Simulation summary

Ni$_3$VTe$_2$Se$_2$ (Cmm2); r²SCAN+SOC; magnetic anisotropy constant: 0.16 MJ/m³; magnetic anisotropy energy: 0.042 meV per magnetic atom
Fe$_2$MnSn (I4mm); r²SCAN+SOC; magnetic anisotropy constant: -0.91 MJ/m³; magnetic anisotropy energy: -0.11 meV per magnetic atom
Co$_2$Ni$_6$Ir (C2/m); r²SCAN+SOC; magnetic anisotropy constant: 2.70 MJ/m³; magnetic anisotropy energy: 0.21 meV per magnetic atom; magnetic anisotropy field: 6.3 T; magnetic hardness parameter: 1.71; bound on the energy product: 229 kJ/m³
VNiPt$_4$ (Cmmm); r²SCAN+SOC; magnetic anisotropy constant: 0.19 MJ/m³; magnetic anisotropy energy: 0.10 meV per magnetic atom
NbNiPt5 (P4/mmm); r²SCAN+SOC; magnetic anisotropy constant: 0.15 MJ/m³; magnetic anisotropy energy: 0.10 meV per magnetic atom
Cr$_2$CoIr (I4/mmm); r²SCAN+SOC; magnetic anisotropy constant: 2.22 MJ/m³; magnetic anisotropy energy: 0.24 meV per magnetic atom
CsGdTe$_4$ (P4/nbm); r²SCAN+SOC; magnetic anisotropy constant: 0.18 MJ/m³; magnetic anisotropy energy: 0.25 meV per magnetic atom
VTe (P4/nmm); r²SCAN+SOC; magnetic anisotropy constant: 0.96 MJ/m³; magnetic anisotropy energy: 0.30 meV per magnetic atom
Co$_2$Se (Cmcm); r²SCAN+SOC; magnetic anisotropy constant: 0.31 MJ/m³; magnetic anisotropy energy: 0.045 meV per magnetic atom; magnetic anisotropy field: 0.96 T; magnetic hardness parameter: 0.77; bound on the energy product: 127 kJ/m³
Sc$_4$TiAu$_5$ (P4/mmm); r²SCAN+SOC; magnetic anisotropy constant: 1.32 MJ/m³; magnetic anisotropy energy: 1.6 meV per magnetic atom
NiIr$_2$Pt (Pmm2); r²SCAN+SOC; magnetic anisotropy constant: 0.97 MJ/m³; magnetic anisotropy energy: 0.33 meV per magnetic atom
Sr$_6$YCr(BO$_3$)$_6$ (R-3); r²SCAN+SOC; magnetic anisotropy constant: 0.0034 MJ/m³; magnetic anisotropy energy: 0.0082 meV per magnetic atom